DFT results

r²SCAN predicts that YRh₂Sn (space group I4/mmm) ([110]–[001] shear strain: +1.5%) has a DOS within ~0.2 eV of EF of 0.371 states/eV per atom, a Fermi velocity averaged over the Fermi surface of 5.740 10⁵ m/s, a strain energy Es of 0.843 meV atom⁻¹ and a shear stress of 0.997 GPa.
PBEsol gives HfV2N (space group P4/nmm) a DOS within ~0.2 eV of EF of 0.833 states/eV per atom.